Calculated properties

TiPt<sub>3</sub>SSe<sub>7</sub> (Pm), Br-on-Se substitution (BrSe) (site 6 of 7), dopant: Br, 14.3%; r2SCAN+D3(BJ) (remark: doubtful); lattice constant c: 11.32 Å
WGeSi (Cmcm), (001) surface, 11.6 Å film; WC; density of states within about 0.2 eV of the Fermi level: 0.630 states/eV per atom
MgCdSe<sub>2</sub> (R-3m); PBEsol; computed smallest direct gap: 0.761 eV
Hf<sub>3</sub>NbS<sub>8</sub> (P2/m), neutral Nb antisite on the Hf site (NbHf) (site 1 of 3), 24-site supercell, all Δμ = 0 relative to the elemental phases; PBE+D3(BJ); defect formation energy: 1.97 eV